Computed values

Formula & Symmetry & Method & Nearest-neighbour bond length d(V–O) [angstrom] & Nearest-neighbour bond length d(Se–O) [angstrom] & Nearest-neighbour bond length d(Tl–O) [angstrom] \\
\hline
TlV3O6(SeO3)2 & P63 & r²SCAN & 1.65 & 1.71 & 2.84 \\